Task: estimate the r2SCAN result for La2IrPd (P21/m).
Answer: mean imaginary dielectric constant ε₂ due to interband transitions at wavelengths of 800 to 2500 nm 20

Task: estimate the r2SCAN result for Fe3Au2 (I4/mmm).
Answer: mean imaginary dielectric constant ε₂ due to interband transitions at wavelengths of 800 to 2500 nm 26